Simulation summary

[r²SCAN, harmonic] tetragonal LaIrGe [I4_1md, No. 109], element: Ge: root-mean-square displacement of Ge along one axis at 298 K by r2SCAN = 0.093 Å
[r²SCAN, harmonic] ReAlGe [I4mm], element: Ge: root-mean-square displacement of Ge along one axis at 298 K by r2SCAN = 0.058 Å